Computed values

r²SCAN+D3(BJ) predicts that a Zn dopant on a Li site in α-Li2O (sublattice concentration 1/16) (remark: doubtful: it includes the strain energy of another functional's geometry) has a substitution energy of 4.4 eV. DFT-LDA gives an In dopant on a Si site (site 2 of 2) in SnSi2Ge3 in P3m1 (sublattice concentration 1/8) a substitution energy of 0.4 eV. DFT-LDA predicts that As substituting for Te in PdTe2 in Pa-3 (1 in 16) (remark: doubtful: it includes the strain energy of another functional's geometry) has a substitution energy of 0.3 eV. PET-OMAD-S (machine-learned potential) predicts that an Al dopant on a Si site (site 1 of 2) in 4H-SiC in P63mc (sublattice concentration 1/16) has a substitution energy of 1.5 eV. rev-vdW-DF2 predicts that a P dopant on a Te site (next to 3 W) in NbWTe4 in P-6m2 (sublattice concentration 1/16) has a substitution energy of 0.3 eV. PET-OMat-S (machine-learned potential) predicts that Mn substituting for Cu in CuS2 in Pa-3 (1 in 8) has a substitution energy of -1.4 eV. PBE+D3(BJ) gives a Bi dopant on a S site (site 5 of 5) in ordered MoS1.25Se0.75 in P3m1 (sublattice concentration 1/15) a substitution energy of 2.4 eV. PET-MAD-S 1.6 (machine-learned potential) predicts that a F dopant on a N site (site 1 of 3) in Ti6CN5 in P-1 (sublattice concentration 1/10) has a substitution energy of -0.3 eV. SevenNet-l3i5 (machine-learned potential) gives a F dopant on an O site (site 1 of 2) in Ti3O in P-31c (sublattice concentration 1/12) a substitution energy of 1.2 eV. MACE-MPA-0 (machine-learned potential) gives a P dopant on a N site (site 2 of 6) in ordered Hf1.5Zr0.5NbN3 in P3m1 (sublattice concentration 1/18) a substitution energy of 1.9 eV. DFT (PBEsol) predicts that Ag substituting for Cd in defect chalcopyrite CdAl2Se4 in I-4 (1 in 5) has a substitution energy of 1.7 eV. PET-OMat-S+D3(BJ) (machine-learned potential) gives a Ge dopant on a Ga site (next to 1 Ga and 3 Se) in ordered In0.25Ga0.75Te0.5Se0.5 in P3m1 (sublattice concentration 1/12) a substitution energy of 1.2 eV.